Si(100)-(2×1), with one H on each dimer atom, etch step (*Si)2(*SiH)SiH + HCl(g) → (*Si)2SiHCl + *SiH2 (HCl breaking the Si-Si dimer bond; doped with P; P in place of a subsurface Si, two bonds from the site), 1.18 nm² cell by r2SCAN+rVV10 (remark: not checked against measurements; a state is metallic, and so sensitive to the k-mesh) => adsorption energy before reaction (negative if bound) -0.15 eV